Simulation summary

| Compound | Space group | Theory | Result |
|---|---|---|---|
| C<sub>16</sub>H<sub>6</sub>Cl<sub>2</sub>N<sub>4</sub> | P2<sub>1</sub>/c | r²SCAN+rVV10 | average net Bader charge per C atom 0.30 e; average net Bader charge per H atom 0.11 e; average net Bader charge per N atom -1.24 e; average net Bader charge per Cl atom -0.21 e |
| Pb<sub>4</sub>Ti<sub>3</sub>TeO<sub>13</sub> | R3m | r2SCAN | average net Bader charge per Pb atom 1.40 e; average net Bader charge per Ti atom 2.37 e; average net Bader charge per Te atom 3.50 e; average net Bader charge per O atom -1.25 e |
| Rb<sub>2</sub>(C<sub>6</sub>HO<sub>4</sub>Cl<sub>2</sub>)<sub>2</sub>(C<sub>6</sub>H<sub>2</sub>O<sub>4</sub>Cl<sub>2</sub>)·6H<sub>2</sub>O | P-1 | r²SCAN+rVV10 | average net Bader charge per Rb atom 0.91 e; average net Bader charge per H atom 0.65 e; average net Bader charge per C atom 0.62 e; average net Bader charge per O atom -1.22 e; average net Bader charge per Cl atom -0.21 e |
| MgCd2UO6 | P21/c | r2SCAN | average net Bader charge per Mg atom 1.77 e; average net Bader charge per Cd atom 1.33 e; average net Bader charge per U atom 2.95 e; average net Bader charge per O atom -1.23 e |
| Zr5Pb3S | P63/mcm | r2SCAN | average net Bader charge per Zr atom 1.23 e; average net Bader charge per Pb atom -1.54 e; average net Bader charge per S atom -1.50 e |
| Ag<sub>3</sub>RhF<sub>6</sub> | Fmmm | r2SCAN | average net Bader charge per Ag atom 0.80 e; average net Bader charge per Rh atom 1.65 e; average net Bader charge per F atom -0.67 e |
| Ca<sub>2</sub>Ir<sub>4</sub>GaSi<sub>3</sub> | P-4m2 | r2SCAN | average net Bader charge per Ca atom 1.43 e; average net Bader charge per Ir atom -1.68 e; average net Bader charge per Ga atom 0.60 e; average net Bader charge per Si atom 1.08 e |
| ZnGa<sub>4</sub>Sn | C2/m | r2SCAN | average net Bader charge per Zn atom -0.06 e; average net Bader charge per Ga atom -0.02 e; average net Bader charge per Sn atom 0.12 e |
| SrMg<sub>2</sub>Cu<sub>2</sub>Sn<sub>2</sub> | R-3m | r2SCAN | average net Bader charge per Sr atom 1.39 e; average net Bader charge per Mg atom 1.52 e; average net Bader charge per Cu atom -0.70 e; average net Bader charge per Sn atom -1.52 e |
| Ni5(TeO3)4Cl2 | C2/c | r²SCAN+U+rVV10 | average net Bader charge per Ni atom 1.36 e; average net Bader charge per Te atom 2.34 e; average net Bader charge per Cl atom -0.70 e; average net Bader charge per O atom -1.23 e |
| C15H11NOS2 | P-1 | r²SCAN+rVV10 | average net Bader charge per C atom 0.09 e; average net Bader charge per H atom 0.06 e; average net Bader charge per O atom -1.18 e; average net Bader charge per N atom -1.25 e; average net Bader charge per S atom 0.22 e |
| Li<sub>6</sub>AuCd<sub>5</sub> | Immm | r2SCAN | average net Bader charge per Li atom 0.85 e; average net Bader charge per Au atom -1.54 e; average net Bader charge per Cd atom -0.71 e |
| Sr2ZnPN | P21/m | r2SCAN | average net Bader charge per Sr atom 1.44 e; average net Bader charge per Zn atom 0.47 e; average net Bader charge per P atom -1.54 e; average net Bader charge per N atom -1.81 e |
| ZrPt9In2 | P4/mmm | r2SCAN | average net Bader charge per Zr atom 1.96 e; average net Bader charge per Pt atom -0.47 e; average net Bader charge per In atom 1.12 e |
| Ti<sub>4</sub>CuAlC<sub>2</sub> | P-6m2 | r2SCAN | average net Bader charge per Ti atom 1.47 e; average net Bader charge per Cu atom -0.96 e; average net Bader charge per Al atom -0.83 e; average net Bader charge per C atom -2.04 e |
| TiWMn<sub>2</sub> | P4/mmm | r2SCAN | average net Bader charge per Ti atom 1.26 e; average net Bader charge per W atom 0.02 e; average net Bader charge per Mn atom -0.64 e |